{"formula": "V interstitial in a-WN", "case": "largest interstitial voids as initial sites, relaxed, arithmetic mean over sites", "xc": "r²SCAN", "remark": "this method missed its lab check; a learned potential made the glass; single hops understate the barrier to diffusion", "lowest single-hop migration barrier [eV]": 1.40, "insertion energy at the transition state of the easiest hop, with respect to bulk V [eV]": 0.28}
{"formula": "pristine am-InGaZnO₄ surface", "case": "surface Zn atom (bonded to 3 O, and to Cl of the adsorbate; 1.6 Å below the adsorbate-free surface's top heavy atom; one of 2 alike) beside reacted MoO2Cl2 (split into ClMoO2 (on Ga and O) and Cl (on Zn)), adsorbed at an areal density of 0.86/nm²", "xc": "r2SCAN ΔSCF on r2SCAN+rVV10 geometries", "remark": "its lab check passed, but had no case like this; one small patch, and a learned potential made the glass; other products may be lower", "Zn 2p3/2 CLS relative to the substrate component [eV]": 0.23, "initial-state component of the Zn 2p3/2 binding energy shift with respect to the substrate line [eV]": 0.10, "final-state contribution to the Zn 2p3/2 core-level shift relative to the substrate peak [eV]": 0.13}
{"formula": "gas-phase formation of MoOF₃I and AlFI₂ from MoOF₄ and AlI₃ via ligand exchange", "xc": "CCSD(T)//ωB97X-D3(BJ)", "remark": "not checked against measurements", "H(products) − H(reactants) at 298 K [kJ mol⁻¹]": -17.8}
{"formula": "silicon (100)-(2×1) with a single hydrogen on each dimer atom", "case": "etch step F2(g) → F (on a further Si and a further Si) + F (on the site's own Si), with the surface's Si-Si parted (the first reaction of F2 near the Si-Si back bond of (*Si)2SiF2; once the site has reacted with 1 HF), 1.18 nm² supercell", "xc": "rev-vdW-DF2//r2SCAN+rVV10", "remark": "not checked against measurements", "reaction energy referenced to the separated reactants [eV]": -5.62}
{"formula": "amorphous In-Ga oxide (In:Ga = 2:1)", "case": "O atom (bonded to 4 In; 3.60 Å from the defect) at an O vacancy (charge 0; the missing O was bonded to 3 In and 1 Ga; nearest metals In at 1.7 Å, In at 2.0 Å, Ga at 2.2 Å, In at 2.7 Å and Ga at 3.3 Å)", "xc": "r²SCAN", "remark": "not checked against measurements; a learned potential made the glass; includes a lasting rearrangement of the glass; with the core hole its sign may differ", "initial-state O 1s core-level shift (CLS) from the mean O binding energy in the defect-free film [eV]": 0.36, "initial-state ΔBE(O 1s) vs. the same atom without the defect [eV]": 0.31}
{"formula": "4H-SiC", "sg": "P63mc", "case": "Se on C's site, on the hexagonal site of C, net spin 0 μB at charge +2 and 1 μB at charge +1", "xc": "HSE06", "remark": "such barriers missed their lab check, and real ones can be far lower", "classical thermal barrier for hole capture from the 1D configuration-coordinate model, starting charge state +1 [eV]": 1.48}
{"formula": "H₃PO₄-assisted hydrolysis of the Ge–Ge bond in the germanium cluster model GeH₂(GeH₃)-GeH₃ in aqueous solution", "case": "3 additional explicit water molecules, 1 M etchant, direct pathway without adduct formation", "xc": "LC-ωPBE-D3(BJ)/SMD//B3LYP-D4", "remark": "this method missed its lab check; ωB97M-V's barriers for Ge and SiGe are far above those from measured etch rates", "Δ‡G at 25 °C (greatest increase from the reactants or any preceding local minimum) [kJ mol⁻¹]": 190.3, "log10(k_Eyring/s⁻¹) per bond at 25 °C with 1 mol/L etchant": -20.5}
{"formula": "GaN(0001) with every outermost Ga singly capped (OH:H₂O = 3:1)", "case": "etch step *Ga + *OH + HCl(g) → *Ga-Cl + H2O(g) (HCl turning OH into H2O), 1.05 nm² supercell", "xc": "RPBE//r2SCAN+rVV10", "remark": "not checked against measurements; a better way to the gas may need less; other bonds change too; the polar slab has an unscreened field; the surface is metastable, as it has a lower form", "ΔE_des of the gaseous product [eV]": -0.38}
{"formula": "Al–F bond cleavage in Al(N(CH₃)₂)F* to give Al(N(CH₃)₂)* and F* on Al-terminated Al₃Ti(110)", "xc": "optB88-vdW//rev-vdW-DF2", "remark": "the same calculation in rev-vdW-DF2 missed its lab check", "activation energy from the adsorbed reactant [eV]": 1.03}
{"formula": "the gas-phase oxidative addition RhCp + Si2H6 → Rh(SiH3)2Cp", "xc": "r2SCAN-D4//ωB97X-D3(BJ)", "remark": "the same calculation in ωB97M-V missed its lab check on transition metals' reaction enthalpies", "H(products) − H(reactants) at 298 K [kJ mol⁻¹]": -244.2}
{"formula": "β-Si₃N₄(0001) slab capped with 6.0 OH/nm² and 6.0 NH/nm²", "case": "etch step (*N)2(*NH)SiF + HF(g) + HF(g) → (*N)2SiF2···*NH2 + HF(g) (HF adding across the Si-N back bond (to *NH), with a second HF as the proton's relay), cell area 1.50 nm²", "xc": "HSE06-D3(BJ)//r2SCAN+rVV10 with a ωB97M-V cluster correction", "remark": "r2SCAN+rVV10 missed its lab check on barriers; a higher saddle may lie on the way; the surface is metastable, as it has a lower form", "energy barrier from the adsorbed reactants to the transition state [eV]": 0.80, "transition-state energy relative to the separated reactants [eV]": -0.20, "ΔE‡_rev (from an intermediate) [eV]": 0.23, "overall barrier height (greatest energy of any state above any preceding one, desorption steps included) [eV]": 1.31}
{"formula": "SrPdAs", "sg": "P6₃/mmc, no. 194", "case": "at the r2SCAN equilibrium geometry", "xc": "PBEsol + Boltzmann transport with a constant mean free path", "remark": "not checked against measurements", "three-axis average of the transverse orbital MR at a field-mean free path product of 100 T nm [%]": 0.37, "three-axis average of the transverse orbital MR at a field-mean free path product of 1000 T nm [%]": 19, "longitudinal orbital MR (three-axis average, field × mean free path = 100 T nm) [%]": 0.12, "longitudinal orbital MR (three-axis average, field × mean free path = 1000 T nm) [%]": 2.8}
{"formula": "fluorinated silica glass (SiOF) at 7 at.% F (simulated as Si₃₆F₈O₆₈)", "case": "reaction Si-F + HBr → Si-Br + HF of one molecule with one Si-F bond, F bound to 1 Si is displaced from Si with 1 F and 3 O ligands, at a single representative 1.57 Å bond", "xc": "rev-vdW-DF2 on r2SCAN+rVV10 geometries", "remark": "the same calculation in r2SCAN+rVV10 missed its lab check on reaction energies; the glass is a bond-switching model", "E_products − E_reactants (free molecule and empty glass as reactants, byproduct removed to the gas phase) [eV]": 0.70}
{"formula": "hydrogenated amorphous carbon (a-C:H) with 36% H (modelled as C96H54)", "case": "one triplet O2 molecule", "xc": "PBE0-D3(BJ) on r2SCAN+rVV10 geometries", "remark": "not checked against measurements; the glass is a bond-switching model; the search can miss sites where the gas takes an electron or reacts; in some cells another electronic state may be lower", "dissolution energy at the most favourable site (referenced to the free gas, negative for binding, 5-cell median) [eV]": -0.18}
{"formula": "P at the (21-31) twin interface of hcp Ru", "case": "solute coverage of one atom per 0.93 nm²", "xc": "RPBE", "remark": "only its sign in r2SCAN was checked against measurements", "free-surface minus interface segregation energy per solute atom (Rice-Wang, negative = embrittling), with the solute at its as-cleaved surface site [eV]": -1.11}
{"formula": "Cu₂O(100) surface bearing 5.6 bridging OH groups per nm², representing the native oxide of copper", "case": "full inhibitor layer of acetylacetone (enol) (bound by Hacac + OH* → C5H7O2* + H2O), inhibitor coverage 2.8 nm⁻² (molecules), 1.43 nm² cell", "xc": "rev-vdW-DF2//r2SCAN+rVV10", "remark": "r2SCAN+rVV10 missed its lab check on layers' densities and losses", "average energy change of the reaction per molecule [eV]": -0.20, "reaction energy of putting back the most weakly held molecule [eV]": -0.30}
{"formula": "reaction of the OH⁻ ion with Ge(SiH₃)(OH)₂-H (a cluster model of SiGe) in water that breaks the Ge-H bond", "case": "associative attack at 1 molar etchant, with 3 more water molecules included explicitly", "xc": "ωB97M-V/SMD//B3LYP-D4", "remark": "this method missed its lab check", "free energy of the pre-reaction complex with respect to the isolated reactants at 25 °C [kJ mol⁻¹]": 16.8, "activation free energy ΔG‡ from the isolated reactants to TS1 at 25 °C (H transfer with formation of the Ge-O bond) [kJ mol⁻¹]": 29.4, "G(first intermediate, adduct) − G(separated reactants) at 25 °C [kJ mol⁻¹]": 21.4, "Gibbs free energy of TS2 (Ge–H bond cleavage) relative to the separated reactants at 25 °C [kJ mol⁻¹]": 86.1, "Gibbs free energy of the second intermediate (bond cleaved, new group on the central atom) relative to the separated reactants at 25 °C [kJ mol⁻¹]": 80.9, "Gibbs free energy of TS3 (H transfer) relative to the separated reactants at 25 °C [kJ mol⁻¹]": 86.9}
{"formula": "hydroxylated monoclinic ZrO₂(-111) with 4.5 bridging OH nm⁻²", "case": "bis(ethylcyclopentadienyl)ruthenium adsorbed, surface cell area 1.33 nm²", "xc": "r2SCAN+rVV10", "shortest H–Zr distance between the molecule and the surface (H in the molecule, Zr in the surface) [angstrom]": 2.57, "adsorbate net charge from Bader analysis [e]": 0.03}
{"formula": "amorphous oxide with a metal composition of In:Ga:Zn = 4:1:1", "case": "In atom (bonded to 5 O at 2.00 to 2.51 Å), no defects, quench #3", "xc": "r²SCAN", "remark": "such values missed their lab check, which had only other elements; a learned potential made the glass", "nuclear quadrupole interaction constant C_Q(¹¹⁵In) [MHz]": -380, "ηQ": 0.53}
{"formula": "gaseous PMe2(NHtBu)", "xc": "PBE0-D3(BJ)", "dipole moment [D]": 1.40, "E(HOMO) [eV]": -6.36, "theoretical HOMO/LUMO gap, ΔEH-L [eV]": 6.13, "E_ZPE [kJ mol⁻¹]": 561.8, "absolute entropy at 298 K (standard state) [J/(mol K)]": 431, "harmonic wavenumber of the strongest infrared band [cm^-1]": 1263}
{"formula": "α-Al₂O₃", "case": "Cl_O–Si_Al, charge 0, atom: Si with 3 O at 1.71 to 1.74 Å, part of the defect", "xc": "r²SCAN", "ground-state q_Bader(Si) [e]": 1.75}
{"formula": "NH₄⁺-assisted W–O cleavage by aqueous HF₂⁻ in the WO₂(OH)-OWO₂OH model of WO₃", "case": "extra explicit H2O: 3, etchant: 1 M and pre-associated, path: alternative to the lowest found, first step: metal binds the incoming group", "xc": "r2SCAN-D4/SMD//B3LYP-D4", "remark": "this method missed its lab check; the metal has fewer neighbors than in many solids, so may react far more easily than its film; the metal may hold too few waters; ωB97M-V's barriers on metals are below measured ones; forms with a further bridge, which can be much lower, were left out", "Δ‡G at 25 °C (greatest increase from the reactants or any preceding local minimum) [kJ mol⁻¹]": 48.5}
{"formula": "aqueous equilibrium [La(H2O)9]³⁺ + C6H5O7³⁻ ⇌ [La(C6H5O7)(H2O)6] + 3 H2O", "case": "ligand, in any protonation state: citrate", "xc": "PBE0-D3(BJ)/SMD//B3LYP-D4 with 12 explicit outer waters", "remark": "the same calculation in ωB97M-V/SMD missed its lab check; the method's mean absolute error on like measurements is 2.2 log units", "log10 K_assoc at T = 25 °C": 11.5}
{"formula": "180° wall between polar domains on the (21-30) plane of wurtzite AlN", "case": "array of kinks spaced 2.5 cells apart on an IDB*, wall moves as the kinks move", "xc": "r2SCAN+rVV10", "remark": "not checked against measurements", "DW energy [mJ/m²]": 292.4, "domain-wall migration barrier per unit area [mJ/m²]": 200.9, "activationless field for motion of the whole domain wall at 0 K [MV/cm]": 27, "ΔP (across the wall) [μC/cm²]": 269.7}
{"formula": "CNH(ads) on CoSi(100) with Co/Si termination", "xc": "rev-vdW-DF2", "minimum bond length from adsorbed-species carbon to surface cobalt [angstrom]": 1.76, "r(C–N) within the adsorbate [angstrom]": 1.19, "r(N–H) within the adsorbate [angstrom]": 1.01}
{"formula": "amorphous sp²-bonded BN", "case": "one Kr atom, at one cell's lowest site, centred 2.76 Å from the nearest atom of the undisturbed glass, closest contact Kr to N 3.01 Å", "xc": "rev-vdW-DF2 on r2SCAN+rVV10 geometries", "remark": "not checked against measurements; the glass is a bond-switching model", "gas insertion energy E_ins (w.r.t. the free gas, negative for binding) [eV]": 0.32}
{"formula": "aqueous cleavage of the Si-Si bond of Si(OSiH3)3-SiH3 (a cluster model of silicon under its native oxide) by water", "case": "neat H₂O, associative path, 3 added explicit H₂O", "xc": "r2SCAN-D4/SMD//B3LYP-D4", "remark": "this method missed its lab check; the change with temperature is unreliable", "per-bond log10 TST rate (rate in s⁻¹) in water alone at T = 80 °C": -5.3, "per-bond log10 TST rate (rate in s⁻¹) in water alone at T = 160 °C": -3.6}
{"formula": "CH₂NH(ads) → CH₂N(ads) + H(ads) on Si-terminated RhSi(011) (MnP type, axes b < a < c)", "xc": "optB88-vdW//rev-vdW-DF2", "remark": "the same calculation in rev-vdW-DF2 missed its lab check", "activation energy from the adsorbed reactant [eV]": 1.04, "saddle-point energy with respect to the gaseous reactant [eV]": -0.43}
{"formula": "pristine W(110)", "case": "ordered monolayer of the sulfonic acid C12H26O3S (R-SO3H → RSO3* + ½ H2, R = dodecyl)", "xc": "r2SCAN+rVV10 on rev-vdW-DF2 geometries", "remark": "this kind of calculation missed its lab check", "surface coverage that minimizes the energy per molecule (out of 3.54, 4.04 and 4.72) [molecules/nm²]": 4.72}
{"formula": "cyclo[CH(CH₂CH₃)CH₂CH₂CH₂CH₂]* on Mo(110)", "xc": "r2SCAN+rVV10//rev-vdW-DF2", "remark": "the same calculation in rev-vdW-DF2 missed its lab check", "adsorption energy (negative values indicate binding) [eV]": -0.90, "formation energy referenced to gas-phase CH₄ and H₂ [eV]": 4.37}
{"formula": "AlCl adsorbed on the Al-terminated Al₃Ta(110) surface", "xc": "rev-vdW-DF2", "remark": "some starts fell apart, so it may be short-lived", "ΔZPE of adsorption [eV]": 0.04, "ΔΦ_ads at an area of 1.4 nm² per adsorbate [eV]": 0.41, "ω_max of the adsorbate (harmonic) [cm^-1]": 508}
{"formula": "a-SiO₂ substrate with 4.1 Si-CH₃ sites per square nanometre", "case": "reaction HfCp(NMe2)3 → Hf(C5H5)(NMe2)2* + NMe2* (opening one of the surface's Si-O bonds; HfCp(NMe2)3 = (cyclopentadienyl)tris(dimethylamido)hafnium), 1.45 nm² periodic slab, gas held at 10 Pa", "xc": "transition-state theory on HSE06-D3(BJ)//r2SCAN+rVV10", "remark": "r2SCAN+rVV10 missed its lab check on sticking probabilities; an unconfirmed saddle; may include the release of crowding strain; one patch of a glass that a learned potential made; the slab may have a lower form; with estimated vibrations", "kB T² d ln k/dT for the reaction from the adsorbed state at 250 °C [eV]": 1.23, "log k (base 10, k in s⁻¹) for the surface reaction from the adsorbed state at 250 °C": 0.2, "log10 kr (reverse reaction, kr in s⁻¹) at 250 °C": 5.2, "log10 of the one-way (forward) rate per site in s⁻¹ at 250 °C, with no reverse reaction": -6.9}